Calculated properties

Q: What does PBE give for VLi₂F₆ (P3̄m1)?
A: The magnetic moment per atom is 0.1 μB per atom.

Q: What does PBE give for MoVS₂Se₂ (P3m1) (lattice parameters set to NbMoS₂Se₂ values)?
A: The magnetic moment per atom is 0.1 μB per atom.

Task: estimate the PBE result for lithium manganese silicate (Li₂MnSiO₄) (Fmm2) ((100) plane strained biaxially by -1%).
Answer: magnetic moment per atom 0.0 μB per atom

Q: What does PBEsol give for NiPt₂Co₆Fe₅ (P4mm) (+3% uniaxial strain parallel to [110])?
A: The magnetic moment per atom is 1.8 μB per atom.